With PBE0-D3(BJ)//ωB97X-D3(BJ), we obtain for the PbH + H channel of gas-phase PbH2 dissociation (remark: not checked against measurements) an energy required to break the bond at T = 0 K of 2.09 eV.
With B2GP-PLYP-D3(BJ)//ωB97X-D3(BJ), we obtain for the gas-phase dissociation ZrCpMe → ZrMe + Cp (remark: not checked against measurements; a ground state's spin is unsure; spin-contaminated) an energy required to break the bond at T = 0 K of 4.75 eV.
Calculations on the IF6 + F channel of gas-phase IF7 dissociation with CCSD(T)//ωB97X-D3(BJ) (remark: not checked against measurements) yield an energy required to break the bond at T = 0 K of 1.94 eV.
With B2GP-PLYP-D3(BJ)//ωB97X-D3(BJ), we obtain for the gas-phase dissociation Bi(vinyl) → Bi + C2H3 (remark: not checked against measurements) an energy required to break the bond at T = 0 K of 2.16 eV.
Calculations on the gas-phase dissociation SnH2I2 → SnHI2 + H with ωB97M-V//ωB97X-D3(BJ) (remark: not checked against measurements) yield an energy required to break the bond at T = 0 K of 2.91 eV.
Calculations on the gas-phase dissociation GaH(NEtMe) → GaH + NEtMe with B2GP-PLYP-D3(BJ)//ωB97X-D3(BJ) (remark: not checked against measurements) yield an energy required to break the bond at T = 0 K of 1.71 eV.
With r2SCAN-D4//ωB97X-D3(BJ), we obtain for the NH + Si channel of gas-phase HNSi dissociation (parent molecule: iminosilylene) (remark: not checked against measurements) an energy required to break the bond at T = 0 K of 6.31 eV.
With CCSD(T)//ωB97X-D3(BJ), we obtain for the gas-phase dissociation GaMe2Et → GaMeEt + CH3 (remark: not checked against measurements) an energy required to break the bond at T = 0 K of 3.25 eV.
With PBE0-D3(BJ)//ωB97X-D3(BJ), we obtain for the gas-phase dissociation Sn(OH)(OiPr) → Sn(OH) + OiPr (remark: not checked against measurements) an energy required to break the bond at T = 0 K of 3.44 eV.
With CCSD(T)//ωB97X-D3(BJ), we obtain for the gas-phase dissociation AsH(NMe2) → As(NMe2) + H (remark: not checked against measurements; a ground state's spin is unsure) an energy required to break the bond at T = 0 K of 2.91 eV.
Calculations on the gas-phase dissociation MnH(CO)3 → Mn(CO)3 + H with PBE0-D3(BJ)//ωB97X-D3(BJ) (remark: not checked against measurements; a ground state's spin is unsure) yield an energy required to break the bond at T = 0 K of 2.39 eV.
Calculations on the gas-phase dissociation Ir(hfac)(cod) → Ir(hfac) + cod (cod: 1,5-cyclooctadiene, hfac: hexafluoroacetylacetonato) with r2SCAN-D4//ωB97X-D3(BJ) (remark: not checked against measurements) yield an energy required to break the bond at T = 0 K of 5.29 eV.
Calculations on the AlBr + Cl channel of gas-phase AlClBr dissociation with ωB97M-V//ωB97X-D3(BJ) (remark: not checked against measurements) yield an energy required to break the bond at T = 0 K of 2.87 eV.
Calculations on the gas-phase dissociation CHClBrI → CHClBr + I with PBE0-D3(BJ)//ωB97X-D3(BJ) (remark: not checked against measurements) yield an energy required to break the bond at T = 0 K of 1.83 eV.
Calculations on the gas-phase dissociation CoCl(tmeda) → CoCl + tmeda (tmeda: tetramethylethylenediamine) with PBE0-D3(BJ)//ωB97X-D3(BJ) (remark: not checked against measurements; the double hybrid and the other functionals disagree) yield an energy required to break the bond at T = 0 K of 2.15 eV.
With PBE0-D3(BJ)//ωB97X-D3(BJ), we obtain for vapor-phase ZnF(OH) splitting into neutral ZnF and OH fragments (remark: not checked against measurements) an energy required to break the bond at T = 0 K of 3.97 eV.
With r2SCAN-D4//ωB97X-D3(BJ), we obtain for the gas-phase dissociation tBuBr → CH3CBrCH3 + CH3 (parent molecule: tert-butyl bromide) (remark: not checked against measurements) an energy required to break the bond at T = 0 K of 3.30 eV.
Calculations on the gas-phase dissociation GaHF → GaH + F with PBE0-D3(BJ)//ωB97X-D3(BJ) (remark: not checked against measurements) yield an energy required to break the bond at T = 0 K of 4.00 eV.
With B2GP-PLYP-D3(BJ)//ωB97X-D3(BJ), we obtain for the gas-phase dissociation TaBr → Ta + Br (remark: not checked against measurements; includes a large, rough spin-orbit shift; a ground state's spin is unsure; spin-contaminated; an atom's spin-orbit lowering may be too small) an energy required to break the bond at T = 0 K of 3.59 eV.
Calculations on the HfFCl + F channel of gas-phase HfF2Cl dissociation with B2GP-PLYP-D3(BJ)//ωB97X-D3(BJ) (remark: not checked against measurements) yield an energy required to break the bond at T = 0 K of 6.79 eV.
Calculations on the InHF + H channel of gas-phase InH2F dissociation with CCSD(T)//ωB97X-D3(BJ) (remark: not checked against measurements) yield an energy required to break the bond at T = 0 K of 2.94 eV.
With B2GP-PLYP-D3(BJ)//ωB97X-D3(BJ), we obtain for vapor-phase Hf(CF3)Cl3 splitting into neutral HfCl3 and CF3 fragments (remark: not checked against measurements) an energy required to break the bond at T = 0 K of 3.14 eV.
Calculations on the gas-phase dissociation AsH2(NMe2) → AsH(NMe2) + H with r2SCAN-D4//ωB97X-D3(BJ) (remark: not checked against measurements) yield an energy required to break the bond at T = 0 K of 2.74 eV.
With ωB97M-V//ωB97X-D3(BJ), we obtain for the gas-phase dissociation IrH2F2 → IrH2F + F (remark: not checked against measurements) an energy required to break the bond at T = 0 K of 4.13 eV.